At the RPBE level, an Mn atom replacing Mo at the coincident-lattice interface between tetragonal MoSi2(110) and the Si-terminated (111) face of 3C-SiC (area per solute 0.71 nm², supercell with 4:9 surface cells, rotation angle 0.1°, in-plane strains in SiC of -2% and -2.3%) (remark: not checked against measurements; an idealized interface, with no sites tried inside the SiC) shows a ΔE_seg for the lowest-energy segregation site, bulk MoSi2 substitutional reference (negative = attractive) of -1.17 eV.